Simulation summary

According to HSE06 on r²SCAN+rVV10 geometries, monolayer SnS in the SnS-type structure (biaxial strain ε = +2%, uniform polarization switching, fixed cell) (remark: not checked against measurements; not at this method's own saddle) has a switching energy barrier of 116.91 meV per 4-atom cell.
According to LDA, an SnS-type monolayer of SnSe (at +4% biaxial strain, uniform polarization reversal at fixed lattice) (remark: not checked against measurements) has a switching energy barrier of 5.53 meV per 4-atom cell.